LaCoPdP2, (110) film, thickness ≈ 8 Å, indexed as {100} in the underlying tetragonal cell | DFT-LDA | DOS within ~0.2 eV of E_F 0.652 states/eV per atom
monoclinic In4Ga4Se7Te (Pm, monoclinic), Pb_In center (site 1 of 4), 12.5% Pb substitution | r²SCAN+D3(BJ) | lattice constant a 6.852 Å | lattice parameter b 3.943 Å | c lattice constant 16.68 Å | mean distance between the dopant and its 4 nearest neighbours 2.809 Å | ΔV_atom/V_atom 1.144 %
Li3TaO4 (I-43m), neutral O vacancy (next to 5 Li and 1 Ta), 32-atom cell, from the pure elements | LAK (remark: doubtful: it includes the strain energy of another functional's geometry) | defect formation energy 7.27 eV
tetragonal ScGeSe (P4/nmm, tetragonal), Y_Sc center, 25% Y substitution | v2-sregTM | DOS within ~0.4 eV of E_F 0.393 states/eV per atom
orthorhombic HfSnSi2O8 (Cmmm, orthorhombic) | B1WC | theoretical largest energy gap near the Fermi level 4.522 eV | theoretical energy separation between the highest filled and lowest empty states 4.522 eV
tetragonal Ti2Al3 (P4/m, tetragonal), (110)-oriented surface, film thickness 17.7 Å | r2SCAN meta-GGA | avg. NN distance r_NN 2.718 Å | distance between the top and bottom atomic planes of the slab 16.82 Å | minimum interatomic distance 2.680 Å
orthorhombic BaSrCdAs2 (Cmc21, orthorhombic), (110)-oriented surface, film thickness 8.7 Å | r²SCAN+D4 | E_surf 0.92 J/m²
hexagonal MgNi3 (P63/mmc, hexagonal), (0001)-oriented surface, film thickness 8.2 Å | DFT-LDA | net magnetization 0.31 μB/atom
Ti6FeIn2 (P-62m) | HSE06 hybrid DFT | DOS within ~0.4 eV of E_F 0.724 states/eV per atom
hexagonal Zn3S2Te (P63mc, hexagonal), (10-10)-oriented surface, film thickness 10.3 Å | vdW-DF-cx | theoretical lowest direct band-gap energy E_dir 0.374 eV
hexagonal V3S4 (P63/m, hexagonal), Br_S center (4-fold site), 1-in-16 replacement | HSE06 hybrid DFT (remark: doubtful: it includes the strain energy of another functional's geometry) | substitution energy E_sub 0.57 eV
tetragonal GaGe2Sb (I-42d, tetragonal), (110)-oriented surface, film thickness 4.2 Å | HSE06 hybrid DFT | conduction band minimum below the vacuum level 4.68 eV
hexagonal Ba3V2O3S4 (P63, hexagonal) | HSE06 hybrid DFT | maximum atom-resolved spin moment 1.871 Bohr magnetons
Sr2As (I4/mmm), neutral Sr vacancy (8-fold site), 30-atom cell | HSE06 hybrid DFT (remark: doubtful: the moment doesn't fit the electron count, so bands are partly filled on this k-mesh) | theoretical energy separation between the highest filled and lowest empty states 0.000 eV | total spin moment per cell 1.5 Bohr magnetons | maximum atom-resolved spin moment 0.054 Bohr magnetons
trigonal Fe2Co2PtNi (P-3m1, trigonal), (10-10)-oriented surface, film thickness 7.0 Å | HSEsol (remark: doubtful: the cells may differ in a second way, such as a distortion that only some of them made, so their differences needn't come from the stated change) | work function 4.71 eV
Nb2O5 (P-1), Sn substituting for Nb, 1 in 8 | HSE06 hybrid DFT | theoretical largest energy gap near the Fermi level 2.444 eV | theoretical energy separation between the highest filled and lowest empty states 2.444 eV | total spin moment per cell 1 Bohr magnetons | maximum atom-resolved spin moment 0.844 Bohr magnetons; vs expt.: undoped Nb2O5 (phase not stated): band gap 3.4 eV (approximate)
rhombohedral ZnInF6 (R-3, rhombohedral), (11-20)-oriented surface, film thickness 10.5 Å | DFT-LDA (remark: doubtful: it includes the strain energy of another functional's geometry) | E_surf 0.68 J/m²
rhombohedral BaTiF6 (R-3m, rhombohedral), (11-20)-oriented surface, film thickness 11.1 Å | r2SCAN meta-GGA | ionization potential 9.44 eV
tetragonal WNi8 (I4/mmm, tetragonal), (001)-oriented surface, film thickness 5.3 Å | PET-OMat-S (machine-learned potential) | E_surf 2.62 J/m²
monoclinic MoWO4F4 (C2/m, monoclinic) | PET-OMAD-S (machine-learned potential) (remark: doubtful: it includes the strain energy of another functional's geometry) | energy of mixing ΔE_mix (reference states: WO2F2 and MoO2F2, both in space group Cmcm) 5.265 meV/atom
tetragonal HfWTi2O8 (P-4m2, tetragonal), N_O center (next to 1 Ti and 2 W), 3.12% N substitution | HISS | DOS within ~0.4 eV of E_F 0.105 states/eV per atom
rhombohedral Na2PbMnBr6 (R3, rhombohedral), neutral V_Na center (site 1 of 2), 30 atoms per supercell | HSE06 hybrid DFT | theoretical largest energy gap near the Fermi level 3.494 eV | theoretical energy separation between the highest filled and lowest empty states 0.000 eV | total spin moment per cell 14 Bohr magnetons | maximum atom-resolved spin moment 4.557 Bohr magnetons
orthorhombic ScInS3 (Cmc21, orthorhombic), sheet, 1 ML | HSE06+D3 | theoretical E_g 3.15 eV
orthorhombic VPd11 (Cmmm, orthorhombic), (010)-oriented surface, film thickness 11.6 Å | MACE-MPA-0 (machine-learned potential) | E_surf 1.51 J/m²